First-principles data

compound	space group	system	theory	work function [eV]
orthorhombic NbRuB	Pmma	(301) surface	r²SCAN	4.25